Relaxed structures from a DFT study of the gas-phase ligand exchange Al(CH3)2Cl + Al(N(CH3)2)3 → Al(N(CH3)2)(CH3)2 + Al(N(CH3)2)2Cl

They can include metastable forms and fragments. Learned potentials proposed many of the starting structures.

The products' complex (2 Al, 8 C, 1 Cl, 24 H and 3 N atoms, singlet), relaxed in ωB97X-D3(BJ):
38
pbc="F F F"
Al 1.179 -0.233 1.097
C 3.13 -0.314 1.289
H 3.705 -0.158 0.362
H 3.477 0.444 2.014
H 3.436 -1.294 1.697
C 0.1 -0.511 2.714
H -0.994 -0.459 2.595
H 0.371 0.237 3.481
H 0.325 -1.499 3.153
Cl 0.451 0.578 -3.149
Al -0.327 0.229 -1.19
C -2.947 0.503 -2.292
H -2.331 0.657 -3.189
H -3.581 1.404 -2.159
H -3.629 -0.347 -2.492
N -2.114 0.26 -1.129
C -2.911 0.055 0.059
H -2.28 -0.128 0.942
H -3.546 0.935 0.291
H -3.592 -0.815 -0.04
C -0.399 -2.418 -0.035
H -0.847 -2.877 -0.933
H 0.134 -3.205 0.526
H -1.212 -2.042 0.597
N 0.521 -1.329 -0.403
C 1.625 -1.874 -1.217
H 1.241 -2.344 -2.137
H 2.195 -2.626 -0.646
H 2.316 -1.075 -1.517
C 1.718 2.109 -0.473
H 2.376 1.442 -1.044
H 1.364 2.895 -1.16
H 2.315 2.58 0.327
N 0.584 1.358 0.099
C -0.29 2.282 0.841
H 0.272 2.791 1.643
H -0.712 3.05 0.172
H -1.123 1.74 1.304

The reactants' complex (2 Al, 8 C, 1 Cl, 24 H and 3 N atoms, singlet), relaxed in ωB97X-D3(BJ):
38
pbc="F F F"
Al -1.67 -1.013 1.198
C 0.348 -1.431 1.65
H -0.103 -2.393 1.959
H 0.657 -0.929 2.579
H 1.27 -1.773 1.144
C -2.498 -2.37 0.081
H -3.533 -2.095 -0.183
H -2.55 -3.339 0.606
H -1.946 -2.531 -0.86
Cl -2.505 -0.687 3.134
Al 0.491 0.052 0.126
C 1.818 1.86 1.958
H 2.796 1.671 2.447
H 1.698 2.961 1.895
H 1.043 1.485 2.644
N 1.74 1.215 0.666
C 2.857 1.575 -0.186
H 2.871 2.659 -0.421
H 2.814 1.025 -1.137
H 3.829 1.336 0.291
C -2.096 0.833 -0.953
H -1.738 1.721 -1.501
H -1.956 -0.047 -1.592
H -3.174 0.965 -0.758
N -1.355 0.662 0.307
C -1.506 1.857 1.155
H -1.035 1.698 2.132
H -2.572 2.075 1.335
H -1.035 2.733 0.679
C 0.836 -2.167 -1.744
H 1.818 -2.39 -2.211
H 0.764 -2.767 -0.824
H 0.057 -2.546 -2.437
N 0.67 -0.76 -1.466
C 0.714 0.041 -2.672
H 1.673 -0.073 -3.218
H -0.096 -0.226 -3.383
H 0.603 1.114 -2.44
